Calculated properties

compound  system  theory  remark  result
atomic H adsorbed on Ru(0001) precovered with 1.3 chd per nm²  1.59 nm² cell, chd: 1,3-cyclohexadiene  rev-vdW-DF2  the search may have missed a lower arrangement of the layer  q$_{ads}$ (Bader) -0.28 e; ΔΦ$_{ads}$ -0.04 eV; largest harmonic frequency of the adsorbed species 1092 cm⁻¹
SiMe3(NMe2) adsorbed on bare θ-TaN(0001), ending in Ta  molecularly adsorbed at 1.12 per nm²  r2SCAN+rVV10  the surface is metastable, as it has a lower form; at best metastable, as a reacted form is lower in r2SCAN+rVV10  adsorbate net charge from Bader analysis -0.20 e; change in work function on adsorption (ΔΦ) -1.84 eV
CH on O/Mo(110) at an O precoverage of 10.7 atoms/nm²  cell cross-section 1.12 nm^2  rev-vdW-DF2  the layer has a lower arrangement that the search missed  q$_{ads}$ (Bader) -0.93 e; ΔΦ$_{ads}$ 0.04 eV; largest harmonic frequency of the adsorbed species 2908 cm⁻¹
Ti(OiPr)4 adsorbed on bare monoclinic HfO2(-111)  coverage 0.57 per nm², intact  r2SCAN+rVV10  -  adsorbate net charge from Bader analysis -0.03 e; vacuum level shift upon adsorption -1.33 eV